Calculated properties

Compound & Symmetry & Functional & MLIP-predicted c-axis CTE at 300 K [10⁻⁶/K] \\
\hline
AlSiCN & P3m1, #156 & a learned potential, quasi-harmonic to first order, on a structure that the potential relaxed and DFT didn't & 2.6 \\